Simulation summary

[PET-OMat-S (machine-learned potential)] LaCo₂Ga₅ in No. 71: atomic volume = 17 Å³/atom
[HSE06] Nb₂Ti₃C₅(110) in No. 12, 8.7 Å slab: mean density of states in a window of roughly ±0.2 eV centred on EF = 0.260 states/eV per atom
[HSE06] Na₂LiBa₃SbBi₂ in No. 38: reciprocal of the direction-averaged inverse hole effective mass = 0.226 m0, mixing enthalpy with respect to P6̄2m Na₃Ba₃SbBi₂ and P6̄2m Li₃Ba₃SbBi₂ = -1.079 meV per atom
[r2SCAN+rVV10] HfCoSi(100) in No. 129, 7.4 Å slab: mean density of states in a window of roughly ±0.2 eV centred on EF = 0.638 states/eV per atom
[PBEsol] CaInBr₃(110) in No. 63, 8.0 Å slab: electron affinity = 3.0 eV
[HSEsol] Mg₂AuAg in No. 225: theoretical band gap Eg = 0.0 eV
[r2SCAN] TiSn₃S₄Te₄ in No. 8, tellurium-site iodine (site 1 of 3), site fraction 1/8: unit cell dimension a = 13.32 Å, lattice constant b = 7.920 Å, unit-cell edge length c = 7.719 Å, average nearest-neighbor distance at the 3-coordinate dopant site = 3.051 Å, atomic volume change ΔΩ/Ω0 = 0.893 %
[PBEsol] Rb₂In₂SeS₃ in No. 6: atomic volume = 26 Å³/atom
[r2SCAN] orthorhombic perovskite KNbO₃, niobium-site rhenium, site fraction 1/6: unit cell dimension a = 3.978 Å, lattice constant b = 5.636 Å, unit-cell edge length c = 5.636 Å, average nearest-neighbor distance at the 6-coordinate dopant site = 1.932 Å, atomic volume change ΔΩ/Ω0 = -2.913 %
[r2SCAN] LaPtGaN in No. 129, neutral platinum-site vacancy, simulation box of 32 atoms: mean density of states in a window of roughly ±0.4 eV centred on EF = 0.325 states/eV per atom
[r2SCAN+rVV10] LuCo₂Ge₂(100) in No. 139, 5.8 Å slab: electron work function = 4.4 eV
[r2SCAN] W₃Si₅Ge in No. 5: atomic volume = 14 Å³/atom
[rVV10] MnS₂ in No. 164: orbital magnetic moment μL of the most magnetic species = 0.002 Bohr magnetons
[r2SCAN+SOC] Nb₃Au in No. 223, niobium-site lutetium, site fraction 1/24: mean density of states in a window of roughly ±0.4 eV centred on EF = 1.063 states/eV per atom
[r2SCAN] WMo₃Fe₈ in No. 156, neutral molybdenum-site vacancy (next to 12 Fe, 3 Mo and 1 W), 36-atom cell, μi = μi(pure element): formation energy = 3.4 eV
[MACE-MPA-0 (machine-learned potential)] LaCrOSe₂(010) in No. 12, 7.7 Å slab: surface energy = 0.7 J/m2